Within HSE06, interstitial C near the nitrided SiO₂/4H-SiC(112̄0) interface (site 0.1 Å deep on the a-SiO₂ side of interface 2, coordination 1 H + 1 N + 1 Si for q = +2, 1 O + 2 Si for q = -2) (remark: one site in one model; its rebonding leaves an atom further out short of a bond) is found to have a total spin magnetisation in charge state -1 of 1 μ_B, a d_min of the C atom (bond to O, q = -1) of 1.368 angstrom, an IAO atomic charge of C for the defect in charge state -1 of -0.46 e and a largest Hirshfeld atomic magnetic moment, on C, in charge state -1 of 0.53 μ_B.

Interstitial zinc (Znᵢ) diffusion in θ-aluminum oxide (path: the lowest for long-range travel along one line, charge 0) was studied in PBEsol (remark: a rival form or path lies close; not checked against measurements), where its lowest principal component of the activation elastic dipole tensor, transition state minus the orientation average of the ground state (positive if the crystal expands) equals 1.1 eV, its middle principal value of the elastic dipole difference between the transition state and the orientational average of the ground state, positive for expansion equals 2.4 eV and its largest principal value of the saddle-point elastic dipole tensor relative to the orientationally averaged ground-state dipole tensor (positive for lattice expansion) equals 12.7 eV.

the Σ51 (117)[1-10] symmetric tilt grain boundary in fcc Cu (pulled perpendicular to the grain boundary at 0 K with the cross-sectional lattice fixed, 48 sites, minimum width 2.5 Å, boundaries spaced 12 Å) was studied in PBEsol (remark: not checked against measurements), where its change of theoretical tensile strength versus perfect crystal, same pulling direction, smallest cell equals -29.4 %.

Within r2SCAN+rVV10, the reaction P(SiH3)3(g) → P(SiH3)2* + SiH3* (dissociative adsorption) at the two atoms of one dimer (bare Ge and bare Ge) on H-terminated Ge(001)-(2×1) except at the reaction site (cell cross-section 2.56 nm² parallel to the surface) (remark: not checked against measurements) is found to have an adsorption energy prior to reaction, negative for binding of -1.35 eV and an E_rxn (product vs. separated reactants) of -2.08 eV.

Within HSE06, cadmium on the silicon site (Cd_{Si}) in beta-silicon nitride (net charge -2 e) (remark: its small supercell probably lowers the symmetry) is found to have a radial distance R of the 2 nearest N atoms from Cd of 2.06 angstrom, a k_stretch(Cd–N) for the 2 nearest N atoms of 12.4 eV/Å², a d(Cd–N) for the 3rd–4th nearest N atoms of 2.09 angstrom and a Cd–N bond-stretching force constant k (3rd–4th closest N atoms) of 11.0 eV/Å².

Within PBEsol on HSE06 geometries, nitrogen at an interstitial site (Nᵢ) in ZnO (zinc oxide) (charge 0, spin 1/2, about Cs symmetry, nucleus: Zn with 1 N at 1.94 Å and 3 O at 1.97 to 1.99 Å, 1.94 Å from the atom with the most spin) is found to have a ⁶⁷Zn quadrupolar coupling constant CQ of -11.5 MHz and a Voronoi atomic spin population ρ of 0.018 electrons.

NH₂ on unpassivated, bare Nb(110) (molecular adsorbate, areal density 0.81 nm⁻²) was studied in r2SCAN+rVV10, where its surface preparation energy (distortion to the adsorption geometry) equals 0.11 eV, its adsorbate distortion energy equals 0.01 eV, its E_int between the deformed adsorbate and surface equals -4.11 eV, its nonlocal dispersion contribution to the adsorption energy equals -0.16 eV, its ΔE_ZPE on adsorption equals 0.12 eV and its highest adsorbate harmonic frequency equals 3397 cm-1.

Within HSE06 on r2SCAN geometries, a Ga atom (bonded to 4 O; 3.16 Å from the defect) at interstitial H (charge -1; as H on metal; nearest metals In at 1.8 Å, Zn at 1.9 Å, Zn at 2.5 Å, Zn at 3.0 Å and Zn at 3.0 Å) in amorphous In-Ga-Zn oxide (In:Ga:Zn = 1:3:6) (remark: such values missed their lab check; a learned potential made the glass; usually not the lowest form at this charge) is found to have a ⁷¹Ga quadrupole coupling constant (C_Q) of -16.0 MHz.

The reaction Zr-O + H2S → Zr-SH + H-O of one molecule with one Zr-O bond in amorphous phase of ZrO₂ (for one representative 2.18 Å Zr–O bond, attacked Zr coordinated by 7 O, leaving O by 3 Zr, at 102° and 103° to the breaking bond) was studied in PBE0-D3(BJ) on r2SCAN+rVV10 geometries (remark: a learned potential made the glass), where its theoretical gamma-point energy gap of the simulation cell before exposure to the molecule equals 5.95 eV and its theoretical band gap Eg of the simulation cell (Γ point, pre-reactive complex) equals 5.58 eV.

The band of the Si-O stretch of OH bonded to Si (mixed with the motion of the slab's own bonds; bend of OH bonded to Si; one mode per cell) at the reacting site before the step O-Hf(C5H5)(NMe2)(OH)* + H2O → O-Hf(C5H5)(OH)2* + HNMe2 (earlier: HfCp(NMe2)3 binds at O-H and loses NMe2 as HNMe2, then H2O replaces the grafted group's NMe2 with OH, releasing HNMe2) on α-cristobalite SiO2(101) with 4.9 single silanols per nm² (1.6 nm² cell) was studied in rev-vdW-DF2, where its average bond length for the stretching mode equals 1.644 angstrom.

An In atom (neighbours O at 2.10, 2.11 and 2.19 Å; nearest metal Ga at 3.35 Å; 2.1 Å from the defect) with the most spin in its sphere at an O vacancy holding one H (charge 0; as H on metal; the missing O was bonded to 2 In and 1 Zn; nearest metals In at 2.1 Å, Zn at 2.2 Å, In at 2.4 Å, Ga at 3.1 Å and Ga at 3.8 Å) in low-density amorphous structure of InGaZnO₄ at 4.75 grams per cubic centimetre was studied in r²SCAN (remark: not checked against measurements; a learned potential made the glass; it may ionize in a larger cell; this method's Ga and In couplings were 30 to 70% too small in two measured radicals; the isotropic part lacks core polarization; this form is never the stable one in HSE06), where its isotropic hyperfine interaction with the indium-115 nucleus equals 6863 MHz, its smallest-magnitude eigenvalue of the In-115 hyperfine matrix equals 6785 MHz, its ¹¹⁵In A-tensor principal value (middle by absolute value) equals 6788 MHz and its largest-magnitude principal value of the ¹¹⁵In hyperfine tensor equals 7017 MHz.

Within PBEsol, polar orthorhombic (Pca21) ZrO₂ with Ga on 3.12% of the cation sites and V on 3.12% of the cation sites (no applied stress, one quasirandom Zr₃₀GaVO₆₄ supercell, single-domain homogeneous reversal, Pbcm-mediated, O crossing from one side of the cation planes to the other) (remark: the same calculation in r2SCAN+rVV10 missed its lab check; real films switch at far lower fields) is found to have an Ec (intrinsic, max. path slope, forward) of 12.2 MV/cm and an intrinsic coercive field from max. dE/dP along the path, backward switching of 12.5 MV/cm.